DFT results

Within MACE-MPA-0 (machine-learned potential), Cu8O2SeS (F-43m) (remark: doubtful: the cell and its end members may not have kept one structure) is found to have an energy of mixing from Cu4OS and Cu4OSe in the P-43m structure of 3.661 meV/atom.